Simulation summary

According to r²SCAN+U, orthorhombic Ni2O(BO3) (space group Pnma) has an electron mass (along c) of 1.5 m_e, an electron mass (along a) of 5.2 m_e and an electron mass (along b) of 11 m_e.
According to DFT (r2SCAN), Na2CdSi2O6 (space group Pmn21) has a nearest neighbours (Si–O) of 1.58 Å, a nearest neighbours (Cd–O) of 2.11 Å and a nearest neighbours (Na–O) of 2.26 Å.
At the DFT (r2SCAN) level, tetragonal Ta5W4Mn (space group P4/mmm) shows a mean Bader basin volume (Ta) of 14.7 Å³, a mean Bader basin volume (W) of 18.7 Å³ and a mean Bader basin volume (Mn) of 14.5 Å³.
At the DFT (r2SCAN) level, hexagonal BaPtAu3 (space group P63/mmc) shows a bulk modulus of 93 GPa.
According to DFT (r2SCAN), CoSbTe (space group P213) has an energy of formation of -0.14 eV/atom.
At the r²SCAN+rVV10 level, rhombohedral PdAuBi6 (space group R-3) shows a colour CIELAB (L*) of 89, a colour CIELAB (a*) of 0.00, a colour CIELAB (b*) of 1 and a colour CIELAB (C*) of 1.
According to DFT (r2SCAN), Nb2FeAl3 (space group P63/mmc) has a unscreened plasma energy of free electrons of 2.47 eV, a lowest plasmon of 18.72 eV, a sunlight absorbed by an opaque piece of 43 %, a daylight through a 10 nm film of 20 %, a width of hyperbolic range of 0.00 eV and a mean interband ε2 from 800 to 2500 nm of 41.
According to r²SCAN+rVV10, monoclinic silicon disulfide (space group C2) has a calculated least direct gap of 3.23 eV.